Compound & Space group & Case & Functional & Remark & Result \\
\hline
o-hafnium(IV) oxide & Pca2$_1$, #29 & In replacing Hf, total magnetic moment 0 μB for q = -1 and 1 μB for q = -2 & DD-r2SCAN & one charge is never the lowest (negative U); from an extrapolated curve; such barriers missed their lab check, and real ones can be far lower & classical activation energy for electron capture at charge -1, from the CC diagram 0.13 eV; Marcus electron-capture barrier, q = -1 0.16 eV \\
Ru at the Σ3 (111)[1-10] symmetric tilt grain boundary in bcc W & - & one solute atom per 0.70 nm² & r²SCAN & not checked against measurements & segregation energy to the free surface, referenced to a substitutional solute in bulk W, most favourable site on either fracture surface (negative favours segregation) -1.64 eV \\
clean Ru(0001) surface & - & surface Ru atom (bonded to 9 Ru, and to N of the adsorbate; 0.2 Å above the adsorbate-free surface's top heavy atom) beside intact adsorbed Hf(NEt2)4, at a coverage of 0.63/nm² & RPBE ΔSCF on r2SCAN+rVV10 geometries & its lab check passed, but had no case like this & BE(Ru 3d5/2) relative to the Fermi edge with single-line experimental calibration 279.77 eV; Ru 3d5/2 chemical shift referenced to the substrate's own Ru 3d5/2 line -0.23 eV \\
SiH$_3$N(CH$_3$)$_2$* dissociation to SiH$_2$N(CH$_3$)$_2$* + H* over I-precovered (5.9 nm⁻²), Si-terminated C54-TiSi$_2$(111) & - & slab area 1.36 × 10⁻¹⁴ cm² per cell & harmonic transition-state theory on rev-vdW-DF2 & this method missed its lab check on clean surfaces' barriers; the layer has a lower arrangement that the search missed; the saddle has no imaginary mode on a rigid slab; the surface itself rearranges; any barrier to entering the layer is left out; may be too fast, as any rise to the separated fragments isn't counted & log10 of the reactive sticking coefficient at 300 °C, neglecting site blocking by the layer -9.2 \\
elementary step RhO$_2$* + * → RhO* + O* on Rh(100) & - & - & rev-vdW-DF2 & this method missed its lab check & activation energy (E$_a$) relative to the adsorbed reactant state 0.48 eV \\
hafnium zirconate & Pc, #7 & pair made of Y replacing Zr and N replacing O, polar orthorhombic phase, Hf and Zr in alternate (001) planes, charge +3, spin 1/2, on the O site with 1 Hf and 2 Zr at a mean 2.11 Å, about C1 symmetry, nucleus: O with 1 N at 1.35 Å, 1 Zr at 2.24 Å, 1 Hf at 2.30 Å and 1 Y at 2.45 Å, 1.35 Å from the atom with the most spin & HSE06 & - & p-projected spin magnetization within the atom's PAW sphere 0.097 electrons \\
free-standing (101)-oriented anatase TiO$_2$ film (I41/amd, 6 cation layers thick) & - & bare 2×1 supercell of 39 Å² with 1 Hf substituting for Ti, dopants in the surface cation layer & LDA on r2SCAN+rVV10 geometries & the same calculation in r2SCAN+rVV10 missed its lab check & segregation energy from the film's middle (negative if favorable) -0.082 eV per Hf \\
Si(100)-(2×1):H (one H on each dimer atom) after adsorbing 5.1 HF per nm² & - & periodic surface cell, 1.18 nm² in area & r2SCAN+rVV10 & a rebuilt layer, which a real surface needn't reach; this method missed its lab check on level shifts & surface-modification-induced change in vacuum level relative to the electrostatic potential at the slab center 0.75 eV \\
the reaction SiOC(CH3)(CHC(CH3)(O))* → acac* + Si* on Pt(111) & - & acac: acetylacetonate & RPBE//rev-vdW-DF2 & not checked against measurements & reaction energy E$_{rxn}$, non-interacting separate adsorbates 0.66 eV \\
elementary step SiICH$_3$* → CH$_3$* + SiI* on Ti$_5$Si$_3$(0001) with mixed Si/Ti termination & - & - & optB88-vdW//rev-vdW-DF2 & not checked against measurements; the program warned about an electronic state & reaction energy E$_{rxn}$, non-interacting separate adsorbates -0.24 eV \\
α-quartz SiO$_2$(0001), initially bare and closed by siloxane bridges, with 0.7 HCl per nm² added & - & recoil ejection of Cl from the surface, 1.44 nm² slab at 0 K, outermost Cl with 1 bond to substrate Si, launched at 6.191 eV along the outward normal, single run & r2SCAN molecular dynamics & - & magnetization integrated over the atomic spheres of the Cl at 10.3 fs 0.00 Bohr magnetons; magnetization integrated over the atomic spheres of the Cl at 20.8 fs 0.00 Bohr magnetons; magnetization integrated over the atomic spheres of the Cl at 34.3 fs 0.00 Bohr magnetons; magnetization integrated over the atomic spheres of the Cl at 52.3 fs 0.48 Bohr magnetons; magnetization integrated over the atomic spheres of the Cl at 76.3 fs 0.53 Bohr magnetons; magnetization integrated over the atomic spheres of the Cl at 104.8 fs 0.62 Bohr magnetons \\
zinc-blende GaP & F-43m & P on Ga's site, charge +1, spin 1/2, about C3v symmetry, nucleus: P with 1 P at 2.25 Å and 3 Ga at 2.39 to 2.43 Å, 3.92 Å from the atom with the most spin, mean of 3 alike & DD-PBE0 on HSE06 geometries & the isotropic part lacks core polarization & A$_{iso}$(³¹P) 53.7 MHz; b(³¹P) (A∥ = a + 2b) 17.9 MHz \\
β-Si$_3$N$_4$(0001) with 6.0 OH/nm² and 6.0 NH/nm² & - & band of the Si-O stretch of O bonded to Hf and Si (one mode per cell) at the reacting site after the step O-H* + Hf(NMe2)4 → O-Hf(NMe2)3* + HNMe2, computational cell 1.5 nm² in area & PBEsol & the product may have lower forms & average length of the stretching bonds 1.624 Å \\
a shorted capacitor of polar (Pca21) ZrO2 (001) between Ti-ended TiN(111) electrodes & - & 8 cation planes thick, rock-salt TiN strained to fit the film, abrupt single-domain model, polarization counted from cubic fluorite, with 1/2 O added for each outermost cation at its top interface & TASK on r2SCAN+rVV10 geometries & not checked against measurements; a band edge is near the Fermi level in r2SCAN+rVV10, so carriers may spill into the film; electrons in the film probably pin an interface's barrier & interface-averaged electron Schottky barrier in the up-polarized state minus that in the down-polarized state 0.35 eV \\
the reaction Ni(CH2CHCH2)2* → Ni(CH2CHCH2)* + CH2CHCH2* on Ni/Si-terminated NiSi(111) precovered with 1.7 CH2CHCH2 per nm² & - & 1.16 nm² cell & harmonic transition-state theory on r2SCAN+rVV10//rev-vdW-DF2 & the same calculation in rev-vdW-DF2 missed its lab check on clean surfaces' barriers; the layer rearranges into a higher form than its reference, and a lower one may exist; may be too fast, as any rise to the separated fragments isn't counted & 200 °C forward rate constant, log10(k/s⁻¹) 11.0; 300 °C forward rate constant, log10(k/s⁻¹) 11.4; 400 °C forward rate constant, log10(k/s⁻¹) 11.6; log10 of the reactive sticking coefficient at 300 °C, neglecting site blocking by the layer 0.0 \\
wurtzite ZnO(10-10) hydroxylated to 3.0 terminal and 3.0 bridging OH plus 3.0 adsorbed H$_2$O per nm² & - & C atom (in C9H24HfN3; bonded to 3 H and N; 2.5 Å above the adsorbate-free surface's top heavy atom) of the adsorbed product of the step O-H* + Hf(NEtMe)4 → O-Hf(NEtMe)3* + HNEtMe, at a coverage of 0.75/nm² & HSE06 ΔSCF on r2SCAN+rVV10 geometries & its lab check passed, but had no case like this; the product may have lower forms & C 1s binding energy (referenced to the vacuum level of the adsorbate-free surface, calibrated to one measured line) 290.26 eV \\